Simulation summary

compound & space group & functional & result \\
\hline
SbCl$_2$F$_3$ & Cm & r2SCAN meta-GGA & density ρ 3.04 g/cc; formation energy ΔE$_{cp}$ relative to the most competing phases 16 meV/atom; cohesive energy per atom 3.08 eV/atom \\
Li2TlCuF6 & R-3 & r2SCAN meta-GGA & density ρ 4.68 g/cc; cohesive energy per atom 3.80 eV/atom \\
SrSb$_2$O$_4$ & C2/c & r²SCAN+rVV10 & density ρ 6.08 g/cc; formation energy ΔE$_{cp}$ relative to the most competing phases 72 meV/atom; cohesive energy per atom 4.69 eV/atom \\
Au2ReCl6 & Fm-3m & r2SCAN meta-GGA & density ρ 6.32 g/cc; formation energy ΔE$_{cp}$ relative to the most competing phases 355 meV/atom; cohesive energy per atom 2.71 eV/atom; DOS at E$_F$ 0.10 per eV per atom \\
Nb2BP & P63/mmc & r2SCAN meta-GGA & density ρ 6.67 g/cc; formation energy ΔE$_{cp}$ relative to the most competing phases 41 meV/atom; cohesive energy per atom 6.55 eV/atom; DOS at E$_F$ 0.27 per eV per atom \\
SrCaS2 & P4/nmm & r²SCAN+rVV10 & density ρ 3.17 g/cc; cohesive energy per atom 5.04 eV/atom \\
Sr$_2$AlNbO$_6$ & Fm$\bar{3}$m & r2SCAN meta-GGA & density ρ 5.50 g/cc; formation energy ΔE$_{cp}$ relative to the most competing phases -49 meV/atom; cohesive energy per atom 6.36 eV/atom \\
CaGa$_2$O(BO$_3$)$_2$ & R32 & r2SCAN meta-GGA & density ρ 3.15 g/cc; formation energy ΔE$_{cp}$ relative to the most competing phases 47 meV/atom; cohesive energy per atom 5.87 eV/atom \\
Ge2SbTe2 & R-3m & r²SCAN+D4 & density ρ 6.44 g/cc; formation energy ΔE$_{cp}$ relative to the most competing phases 113 meV/atom; DOS at E$_F$ 0.08 per eV per atom \\
Mn$_4$CoGe$_4$ & Pmm2 & r2SCAN meta-GGA & density ρ 6.82 g/cc; cohesive energy per atom 3.80 eV/atom; DOS at E$_F$ 0.479 per eV per atom \\
TiBe$_2$Ga & Fm$\bar{3}$m & r2SCAN meta-GGA & density ρ 4.77 g/cc; formation energy ΔE$_{cp}$ relative to the most competing phases 374 meV/atom; cohesive energy per atom 3.76 eV/atom; DOS at E$_F$ 0.34 per eV per atom \\
PrMn$_2$As$_3$O$_{12}$ & P3 & r2SCAN meta-GGA & density ρ 5.47 g/cc; formation energy ΔE$_{cp}$ relative to the most competing phases 35 meV/atom \\